Calculated properties

DFT-PBEsol gives a V_Sb (q = 0) center (4-fold site) in Ba2ScPd4Sb3 (#115) (30-atom cell) a density of states N(E) averaged over approximately E_F ± 0.4 eV of 0.632 states/eV per atom.

DFT (r2SCAN) gives Nb2AsP (Cm) a unit cell dimension a of 12.11 Å, a cell length b of 3.401 Å, a cell length c of 10.17 Å and a β (conventional cell) of 106.3 deg.

DFT-PBEsol predicts that a (1 0 0)-oriented surface of BaNiGe (#62) (8.8 Å film) has a density of states N(E) averaged over approximately E_F ± 0.2 eV of 0.765 states/eV per atom.

DFT (r2SCAN) predicts that a Pt_Fe center in ZrTiFe2Ir2Al2 (#115) (1 in 8) (remark: doubtful) has a net μ_spin per cell of 2 Bohr magnetons and a max. atomic spin moment m_s of 1.462 Bohr magnetons.

r2SCAN+rVV10 predicts that a Ta_Ti center in tialite (Al2TiO5) (1 in 6) has an energy of substitution of 1.91 eV.

rVV10 gives Hf2Pt3Se5Te5 (#1) a density of states N(E) averaged over approximately E_F ± 0.4 eV of 0.340 states/eV per atom.

hybrid DFT (HSE06) gives a neutral Y vacancy (site 1 of 2) in Y3MoC3 (Cmcm) (28-atom cell) a density of states N(E) averaged over approximately E_F ± 0.4 eV of 0.206 states/eV per atom.

HSE12s gives a sheet of W2S3Te (#12) (2 layers) a calculated band-gap energy of 1.36 eV.

DFT-PBEsol gives a neutral Sn-on-Au antisite (site 2 of 3) in Y6Au5Sn (Cmmm) (36-atom cell) a density of states N(E) averaged over approximately E_F ± 0.4 eV of 0.755 states/eV per atom.

rVV10 predicts that a Br_i (q = 0) center in CuMnBr6 (#12) (24-atom cell) has a maximum displacement of a host atom from its unrelaxed position of 1.850 Å.

DFT (r2SCAN) predicts that the (10-10) surface of SrZnO2 (P3121) (6.5 Å film) has an E_surf of 1.05 J m-2.

HSE03 gives Ti3VCN3 (#160) a density of states N(E) averaged over approximately E_F ± 0.4 eV of 0.347 states/eV per atom.

r2SCAN+SOC predicts that Pd4Cu3In2 (#12) has a calculated band-gap energy of 0.00 eV.

DFT-PBEsol gives a P_O center in delafossite CuAlO2 (#166) (1 in 14) a net μ_spin per cell of 1 Bohr magnetons and a max. atomic spin moment m_s of 0.217 Bohr magnetons.

PET-MAD-S 1.6 (machine-learned potential) predicts that AuCu2Sn3 (#164) has a K_0 of 83 GPa.

hybrid DFT (HSE06) predicts that Cu2HgSnSe3S (#8) (remark: doubtful: it includes the strain energy of another functional's geometry) has a ΔH_mix relative to Cu2HgSnSe4 (I-42m) and Cu2HgSnS4 (I-42m) of 2.410 meV per atom.